Computed values

Hf2STe3 (space group Pm), P substituting for Te (site 2 of 3), 1 in 12
functional: DFT-LDA
remark: doubtful: it includes the strain energy of another functional's geometry
ΔE_sub: 0.6 eV

TiWCr2N2 (space group P4mm), S substituting for N (next to 1 Cr, 1 Ti and 4 W), 1 in 8
functional: r²SCAN+rVV10
ΔE_sub: 3.9 eV

NbSe2 (space group P6_3/mmc), Y_{Nb} (site 2 of 2), 1 of 12 replaced
functional: vdW-DF-cx
remark: doubtful: it includes the strain energy of another functional's geometry
ΔE_sub: -0.7 eV

Ti2Rh (space group I4/mmm), Na substituting for Rh, 1 in 9
functional: SevenNet-l3i5 (machine-learned potential)
ΔE_sub: 4.2 eV

Hg4Zn2Se3Te3 (space group Pm), As_{Se} (site 1 of 3), 1 of 6 replaced
functional: optB88-vdW
remark: doubtful: it includes the strain energy of another functional's geometry
ΔE_sub: 1.0 eV

gamma′-Ni3Al, Mn_{Al}, 1 of 8 replaced
functional: r2SCAN meta-GGA
ΔE_sub: 1.1 eV

LaPdP (space group P6_3/mmc), Pt_{Pd}, 1 of 8 replaced
functional: optB88-vdW
remark: doubtful: it includes the strain energy of another functional's geometry
ΔE_sub: -0.2 eV

Sc5Ge3 (space group P63/mcm), Ti substituting for Sc (8-fold site), 1 in 20
functional: r2SCAN meta-GGA
ΔE_sub: 0.6 eV

spinel Mg2GeO4, Sr_{Mg}, 1 of 8 replaced
functional: DFT (PBEsol)
ΔE_sub: 1.8 eV

Hg2SiS4 (space group I-4), Ga substituting for Hg (site 2 of 2), 1 in 10
functional: r2SCAN meta-GGA
ΔE_sub: -0.2 eV

AgAlTe2 (space group I-42d), S_{Te}, 1 of 16 replaced
functional: AM05
remark: doubtful: it includes the strain energy of another functional's geometry
ΔE_sub: -0.6 eV

Ga6AlSb7 (space group Imm2), Zn_{Ga} (site 2 of 3), 1 of 12 replaced
functional: r²SCAN+D3(BJ)-ATM
ΔE_sub: 0.5 eV